Simulation summary

Crystal  System  Functional  Remark  Result
oxygen-vacancy–fluorine complex near the interface of o-Hf0.5Zr0.5O2(100) grown on a-SiO2  1.8 Å into the orthorhombic Hf0.5Zr0.5O2 from interface 1  HSE06 hybrid DFT  one site in one model; one charge is only metastable; this method missed its lab check  trap level E_t(0/-1) referenced to E_V of orthorhombic Hf0.5Zr0.5O2 5.63 eV
oxygen-vacancy–chlorine complex near the interface of o-Hf0.5Zr0.5O2(100) grown on a-Al2O3  0.0 Å into the amorphous Al2O3 from interface 1  HISS  one site in one model; a metastable level in HSE06; the same calculation in HSE06 missed its lab check  trap level E_t(+1/0) referenced to E_V of orthorhombic Hf0.5Zr0.5O2 5.85 eV; trap level E_t(0/-1) referenced to E_V of orthorhombic Hf0.5Zr0.5O2 6.08 eV